DFT results

La$_3$ScZn$_4$ [No. 123], Ti substitutional on Sc, substitution level 1/4 by HSE06 => substitution energy E$_{sub}$ 0.91 eV
Cd$_6$HgSe$_7$ [No. 160] by r²SCAN+D3(BJ) => calculated max. energy gap near E$_F$ 0.592 eV, calculated occupied-unoccupied gap 0.592 eV
Ag$_5$Al$_2$ [No. 139], (110)-oriented surface, 10.8 Å thin film by HSE06 => calculated VBM–CBM gap 0.00 eV
KVCl$_6$ [No. 216], (110)-oriented surface, 13.6 Å thin film by r2SCAN => surface energy γ 0.06 J m-2
Fe$_2$NiPt$_4$In [No. 69] by HSE06 (remark: doubtful: it includes the strain energy of another functional's geometry) => enthalpy of mixing ΔH$_{mix}$ from the Pmmm end members Fe$_3$Pt$_4$In and Ni$_3$Pt$_4$In -28.54 meV/atom
Ga4AlN3P2 [C2] by r2SCAN => hole conductivity effective mass (directional harmonic mean) 0.389 m_0
GaGeO3 [P-31m] by SCAN+rVV10 => formation energy -1.87 eV atom⁻¹
Cr$_4$VTe$_8$ [No. 164], Sb substitutional on Te (4-fold site), substitution level 1/16 by PBEsol => density of states N(E) averaged over approximately E$_F$ ± 0.4 eV 0.564 states/eV per atom, spin polarization near the Fermi level 53.94 %, net μ$_{spin}$ per cell 24.7 μB, maximum local spin moment 2.965 μB
V5O12 [P1], Ti substituting for V (site 5 of 5), 10% Ti by HSE06 (remark: doubtful: the cell isn't fully relaxed) => calculated max. energy gap near E$_F$ 2.548 eV, calculated occupied-unoccupied gap 2.548 eV, net μ$_{spin}$ per cell 1 μB, maximum local spin moment 0.749 μB
B19 TiPt [No. 51], Zr substitutional on Ti, Zr doping level: 12.5% by PBEsol => density of states N(E) averaged over approximately E$_F$ ± 0.4 eV 0.973 states/eV per atom
Ti2Ni-type Hf$_2$Rh, neutral antisite Hf on the Rh sublattice, 24-site supercell, μ_Rh at the Rh-rich limit by WC (remark: doubtful: it includes the strain energy of another functional's geometry) => defect formation enthalpy ΔH$_f$ 2.69 eV
zinc metagermanate ilmenite, As substitutional on Ge, substitution level 1/8 by HSE06 => calculated max. energy gap near E$_F$ 3.584 eV, calculated occupied-unoccupied gap 0.000 eV
Ca2Pt4Zn3Ga [P-4m2], neutral Ga-on-Pt antisite (site 1 of 3), 30-atom cell by PBEsol => density of states N(E) averaged over approximately E$_F$ ± 0.4 eV 0.376 states/eV per atom
In$_5$AlN$_4$As$_2$ [No. 156], Cd substitutional on In (site 1 of 5), substitution level 1/15 by LDA => density of states N(E) averaged over approximately E$_F$ ± 0.4 eV 0.176 states/eV per atom
RuRh$_2$Al$_3$ [No. 123], In substitutional on Al (8-fold site), substitution level 1/12 by GAM => density of states N(E) averaged over approximately E$_F$ ± 0.4 eV 0.348 states/eV per atom
ordered Mg$_{1.5}$Zn$_{1.5}$La [No. 160], Ga substitutional on Zn (site 1 of 3), substitution level 1/12 by BEEF-vdW (remark: doubtful: it includes the strain energy of another functional's geometry) => substitution energy E$_{sub}$ -0.28 eV